1. monoclinic AmRb4O4 (C2/m): r2SCAN mean Bader basin volume (Rb) 27.8 Å³, mean Bader basin volume (Am) 17.0 Å³, mean Bader basin volume (O) 16.5 Å³